crystal & system & method & remark & shortest Zr–O bond length [angstrom] & longest Zr–O bond length [angstrom] & bond length between surface Zr and adsorbate N [angstrom] \\
\hline
hydroxylated monoclinic ZrO2(-111), with 4.5 bridging OH per nm² & surface Zr atom (bonded to 6 O, and to N of the adsorbate; 1.5 Å below the adsorbate-free surface's top heavy atom; one of 2 alike) beside intact adsorbed ZrCp(NMe2)3, coverage 0.75 per nm² & r2SCAN+rVV10 & partly dissociated, with a bond stretched by over 18%; a bond of the surface opens & 2.08 & 2.29 & 2.55 \\